At the optB88-vdW//rev-vdW-DF2 level, the loss of one CH₃C(CH₂)CH₃ ligand from Ru(CH₃C(CH₂)CH₃)Cl(CO)₃* to form RuCl(CO)₃* and CH₃C(CH₂)CH₃* on aluminum-terminated RuAl(100) (remark: this method puts whole depositions too far uphill) shows a reaction energy at infinite separation of the adsorbed species of -0.58 eV. At the rev-vdW-DF2 level, the reaction Ta(CH3O)(NH)* → Ta(CH3OH)N* on N-terminated ε-TaN(10-11) (remark: this method puts whole depositions too far uphill) shows a reaction energy at infinite separation of the adsorbed species of 1.27 eV. At the optB88-vdW//rev-vdW-DF2 level, the reaction Ru(CH2CHCH2)2(cod)* + O* → Ru(CH2CHCH2)(cod)* + CH2CHCH2O* on Ru(0001) (cod: 1,5-cyclooctadiene) (remark: this method puts whole depositions too far uphill) shows a reaction energy at infinite separation of the adsorbed species of -1.10 eV. According to r2SCAN+rVV10, the etch step (*N)SiF3 + HF(g) + NH3(g) → *NH + NH3(g) + SiF4(g) (HF breaking the last Si-N back bond, with NH3 as the proton's relay; once the site has reacted with 2 HF; the site also has a dative bond to *NH2) on amorphous Si₃N₄ with NH₂ and NH surface densities of 4.3 and 4.3 nm⁻² (at the Si that starts bonded to F at 1.61, F at 1.61, F at 1.63, N at 1.73 and N at 2.15 Å, whose 1.73 Å bond breaks, 1.16 nm² cell) (remark: not checked against measurements; its edge-sharing tetrahedra may be unusually reactive; one patch of a glass that a learned potential made; one site of one small amorphous model; the surface is metastable, as it has a lower form) has an E(separated products) − E(separated reactants) of -0.54 eV. At the optB88-vdW//rev-vdW-DF2 level, the reaction CH3* → CH2* + H* on Si-terminated ZrSi2(021) (axes c < a < b) (remark: not checked against measurements) shows a reaction energy at infinite separation of the adsorbed species of 0.30 eV. According to optB88-vdW//rev-vdW-DF2, SiF₃(ads) → SiF₂(ads) + F(ads) on the Rh(211) surface (remark: not checked against measurements) has a reaction energy at infinite separation of the adsorbed species of 0.47 eV. At the optB88-vdW//r2SCAN+rVV10 level, the reaction Mo(MeCp)(CO)2(NO) → O* + C8H7MoNO2* (Mo(MeCp)(CO)2(NO) = dicarbonyl(methylcyclopentadienyl)(nitrosyl)molybdenum) at a full inhibitor layer of bis(dimethylamino)dimethylsilane (bound by SiMe2(NMe2)2 → SiC4H12N* + C2H6N*; 1.3 per nm²) on clean W(110) (1.48 nm² cell) (remark: not checked against measurements; a spectator ligand has slipped on or left its metal; the inhibitors move aside, over an unknown barrier) shows an E(adsorbed products) − E(separated reactants) of -3.53 eV. At the r2SCAN+rVV10//rev-vdW-DF2 level, dissociation of adsorbed CH₂CH into CH₂C* and H* on Si-terminated t-MoSi₂(112) (tetragonal) (remark: not checked against measurements; the surface itself rearranges) shows a reaction energy at infinite separation of the adsorbed species of -0.30 eV. At the r2SCAN+rVV10//rev-vdW-DF2 level, loss of the CH₃C(CH₂)(CH₃)N ligand from Mo(CH₃C(CH₂)(CH₃)N)* to the Mo(110) surface, leaving Mo* (remark: this method puts whole depositions too far uphill) shows a reaction energy at infinite separation of the adsorbed species of -0.14 eV. At the rev-vdW-DF2//r2SCAN+rVV10 level, the reaction C2H4(g) → C2H4* (addition to dangling bonds; one C atom bonds to each site) at an atom of a step's edge and the lower terrace's nearest (bare Si and bare C) on otherwise H-passivated 4H-SiC(0001̄) surface with bilayer-high steps (2.62 nm² cell) (remark: not checked against measurements) shows a ΔE_rxn from the separated reactants to the product of -3.59 eV. According to HSE06-D3(BJ)//r2SCAN+rVV10, the etch step (*O)3SiF + H2O(g) + H2O(g) → (*O)2SiF(OH) + *OH + H2O(g) (H2O breaking the Si-O back bond, with a second H2O as the proton's relay) on amorphous SiO2 with 4.1 OH per nm² (at the Si that starts bonded to F at 1.58, O at 1.60, O at 1.61 and O at 1.63 Å, whose 1.61 Å bond breaks, 1.45 nm² cell) (remark: not checked against measurements; one patch of a glass that a learned potential made; one site of one small amorphous model; other bonds change too; the reference surface relaxed to a lower form; the surface is metastable, as it has a lower form) has an E(separated products) − E(separated reactants) of -1.34 eV, an E(adsorbed products) − E(separated reactants) of -1.86 eV and an energy required to desorb the volatile reaction product of 0.52 eV. At the r2SCAN+rVV10 level, the reaction C5H7O2* + H* → Hacac at a full inhibitor layer of acetylacetone (enol) (bound by Hacac + OH* → C5H7O2* + H2O; 3.0 per nm²) on hydroxylated monoclinic ZrO₂(1̄11) with 4.5 bridging OH nm⁻² (1.33 nm² cell) (remark: this method missed its lab check on layers' densities and losses) shows an energy of reaction to the separated products of 2.38 eV. At the RPBE//r2SCAN+rVV10 level, the etch step F2(g) → F (on a further Si) + F (on its neighbour Si), with the surface's Si-Si parted (the first reaction of F2 near the Si-Si dimer bond of (*Si)2(*SiH)SiH; doped with P; P in place of a subsurface Si, two bonds from the site) on Si(100)-(2×1) passivated with one H per dimer atom (two per dimer) (1.18 nm² cell) (remark: not checked against measurements; the path was followed in a higher electronic state) shows a ΔE from the separated reactants to the product of -5.35 eV. According to r2SCAN+rVV10//rev-vdW-DF2, the IrCl(CO)₃(a) + H(a) → Ir(CO)₃(a) + HCl(a) step at the silicon-terminated (011) plane of IrSi (indexed with b < a < c) (remark: this method puts whole depositions too far uphill) has a reaction energy at infinite separation of the adsorbed species of 0.63 eV. At the RPBE//rev-vdW-DF2 level, the reaction Ti(Cp)* + H* → Ti* + CpH* on Si-terminated C49-TiSi2(021) (axes a < c < b) (remark: this method puts whole depositions too far uphill) shows a reaction energy at infinite separation of the adsorbed species of 2.05 eV. At the RPBE//rev-vdW-DF2 level, the reaction Ti(N(CH3)2)4* + H* → Ti(N(CH3)2)3* + HN(CH3)2* on Al-terminated Al3Ti(110) (remark: this method puts whole depositions too far uphill) shows a reaction energy at infinite separation of the adsorbed species of -1.58 eV. At the rev-vdW-DF2 level, *SiClOH → *SiOH + *Cl on Mo₃Si(110) (Si-terminated) (remark: not checked against measurements) shows a reaction energy at infinite separation of the adsorbed species of 0.07 eV. At the rev-vdW-DF2//r2SCAN+rVV10 level, the reaction Ru(EtCp)2 → C14H17Ru* + H* (by C-H scission; Ru(EtCp)2 = bis(ethylcyclopentadienyl)ruthenium) at a full inhibitor layer of HCOOH (bound by HCOOH → CHO2* + ½ H2; 6.7 per nm²) on bare Cu(111) (1.48 nm² cell) (remark: not checked against measurements; the inhibitors move aside, over an unknown barrier) shows an E(adsorbed products) − E(separated reactants) of 1.01 eV. At the rev-vdW-DF2 level, Al(CH₃)₂BrCl* → Al(CH₃)₂Cl* + Br* on Al/Sc-terminated Al₃Sc(111) (remark: this method puts whole depositions too far uphill) shows a reaction energy at infinite separation of the adsorbed species of -0.42 eV. At the rev-vdW-DF2 level, CH₂C(O)CHCCH* → CH₂CCHCCH* + O* on Al/Ir-terminated IrAl(110) (remark: not checked against measurements) shows a reaction energy at infinite separation of the adsorbed species of 0.29 eV. According to rev-vdW-DF2//r2SCAN+rVV10, the reaction Ru(EtCp)2 → C14H17Ru* + H* (by C-H scission, on the surface's metal atoms; Ru(EtCp)2 = bis(ethylcyclopentadienyl)ruthenium) at a full inhibitor layer of 1,3-dimethylimidazol-2-ylidene (bound by IMe → C5H7N2* + ½ H2; 3.4 per nm²), less one molecule per cell, on clean (100) surface of TiN (1.78 nm² cell) (remark: not checked against measurements; other bonds change too) has an E(adsorbed products) − E(separated reactants) of 0.33 eV. At the r2SCAN+rVV10//rev-vdW-DF2 level, cyclo[CH(SiI₃)CHCHCHCH]_ads → Cp_ads + SiI₃_ads on PtSi(011) (Si termination, b < a < c) (remark: not checked against measurements; a pose with a barely broken bond is lower) shows a reaction energy at infinite separation of the adsorbed species of -0.23 eV. According to optB88-vdW//r2SCAN+rVV10, the reaction Hf(NEtMe)4 → HfC12H32N4(H)* (in which the surface's O-H bond parts, with what it took from the surface in brackets; Hf(NEtMe)4 = tetrakis(ethylmethylamido)hafnium) at a full inhibitor layer of trimethoxy(propyl)silane (bound by Si(nPr)(OMe)3 + H* → SiC5H13O2* + CH4O; 2.5 per nm²) on a-HfO₂ slab with 6.7 surface OH per nm² (1.19 nm² cell) (remark: not checked against measurements; one patch of a glass that a learned potential made; other bonds change too) has an E(adsorbed products) − E(separated reactants) of -0.14 eV. According to RPBE//r2SCAN+rVV10, the etch step COF2(g) → COF (on 1 Ga and 1 O) + F (on 2 Zn) (COF2 breaking its C-F bond) on amorphous InGaZnO₄ with no adsorbates or capping groups (1.16 nm² cell) (remark: not checked against measurements; one patch of a glass that a learned potential made) has a reaction energy ΔEr (product relative to isolated reactants) of -0.57 eV. According to HSE06-D3(BJ)//r2SCAN+rVV10, the reaction OH* + PhCOOH → C7H5O2* + H2O (PhCOOH = benzoic acid) on a-Al₂O₃ slab with 7.2 surface OH per nm² (1.11 nm² cell) (remark: not checked against measurements; one patch of a glass that a learned potential made; the slab has a lower form) has an E(adsorbed products) − E(separated reactants) of -1.24 eV. At the ωB97M-V//r2SCAN+rVV10 level, the reaction Cl* + H* → HCl(g) (recombinative desorption) at a threefold atom at the trench's edge and the dimer atom that it bears (Ga-Cl and As-H) on otherwise clean GaAs(001)-β2(2×4) surface (2.55 nm² cell) (remark: not checked against measurements) shows a reaction energy ΔEr to the isolated products of 1.49 eV, a pre-desorption reaction energy (to adsorbed products) of 1.14 eV and an E_des (product) of 0.35 eV. At the rev-vdW-DF2 level, HN(CH₃)₂* → N(CH₃)₂* + H* on Al/Rh-terminated RhAl(110) (remark: not checked against measurements) shows a reaction energy at infinite separation of the adsorbed species of 0.07 eV. According to rev-vdW-DF2//r2SCAN+rVV10, the reaction Ru(tmm)(CO)3 → C7H5O3Ru* + H* (by C-H scission; Ru(tmm)(CO)3 = tricarbonyl(trimethylenemethane)ruthenium) at a full inhibitor layer of aniline (bound by aniline → aniline*; 1.8 per nm²) on clean Pt(111) (1.67 nm² cell) (remark: not checked against measurements; no path to this product was searched; the inhibitors move aside, over an unknown barrier) has an E(adsorbed products) − E(separated reactants) of -1.59 eV. According to r2SCAN+rVV10//rev-vdW-DF2, the elementary step cyclo[CH₂CH₂CH₂CHCH]* ⟶ cyclo[CH₂CH₂CHCHCH]* + H* on the Ni-terminated (100) facet of δ-Ni₂Si in the cell setting b < a < c (remark: not checked against measurements) has a reaction energy at infinite separation of the adsorbed species of 0.41 eV. At the r2SCAN+rVV10//rev-vdW-DF2 level, CH₂C(C)OH(ads) → CHC(C)OH(ads) + H(ads) on the Ir(211) surface (remark: not checked against measurements) shows a reaction energy at infinite separation of the adsorbed species of -0.91 eV. According to optB88-vdW//rev-vdW-DF2, the surface step CH₃C(O)CHC(CH₂)O* + O* → CH₂C(O)CHC(CH₂)O* + OH* on the (0001) face of cobalt (remark: not checked against measurements) has a reaction energy at infinite separation of the adsorbed species of 0.27 eV. At the RPBE//rev-vdW-DF2 level, SiCl₃F* → SiCl₃* + F* on Co/Si-terminated CoSi(100) (remark: not checked against measurements) shows a reaction energy at infinite separation of the adsorbed species of -0.64 eV.